Calculated properties

We ran HSE06 hybrid DFT on Er on W's site in 2H-WSe2 (P63/mmc) and found that its Er–Se nearest-neighbour bond length for charge 0 is 2.68 angstrom, its off-center displacement of Er (charge state 0) is 0.02 angstrom, its Er–Se nearest-neighbour bond length for charge -2 is 2.68 angstrom, its off-center displacement of Er (charge state -2) is 0.01 angstrom, its Er–Se nearest-neighbour bond length for charge -3 is 2.67 angstrom and its off-center displacement of Er (charge state -3) is 0.01 angstrom.